Calculated properties

formula, symmetry, theory, mean atomic volume [Å³ per atom]
Mg6As, P4/mmm, r2SCAN, 24